Sr2CaPBi in P4/mmm by PBEsol → G_Hill 24.73 GPa, Hill Young's modulus EH 60.12 GPa, elastic stiffness c11 91.27 GPa, elastic stiffness c12 4.98 GPa, elastic stiffness c13 7.34 GPa, elastic stiffness c33 95.17 GPa
Hf3Ni4 in #139 by MACE-MPA-0 (machine-learned potential) → G_Hill 56.55 GPa, Hill Young's modulus EH 147.5 GPa, elastic stiffness c11 180.4 GPa, elastic stiffness c12 99.84 GPa, elastic stiffness c13 97.71 GPa, elastic stiffness c33 178.6 GPa
LaTlSeTe in #160 by PBEsol → G_Hill 18.66 GPa, Hill Young's modulus EH 47.57 GPa, elastic stiffness c11 61.66 GPa, elastic stiffness c12 19.78 GPa, elastic stiffness c13 26.17 GPa
TaTi2Mo13 in P4/mmm by PBEsol → G_Hill 101.0 GPa, Hill Young's modulus EH 267.4 GPa, elastic stiffness c11 435.4 GPa, elastic stiffness c12 165.1 GPa, elastic stiffness c13 160.5 GPa, elastic stiffness c33 437.6 GPa